(102)-oriented Ba₂MnZn₂As₂O₂ surface [I4/mmm, tetragonal]; r²SCAN; surface formation energy 0.76 J m⁻²
(112)-oriented CuAu-ordered Ga₂SbAs surface [P-4m2, tetragonal]; r²SCAN+rVV10; surface formation energy 0.71 J m⁻²
(111)-oriented AgPtAsS₂ surface [Cmc2₁, orthorhombic]; r²SCAN; surface formation energy 0.68 J m⁻²
SrZn2As2 [P-3m1], (0001) surface; r²SCAN; surface formation energy 0.51 J m⁻²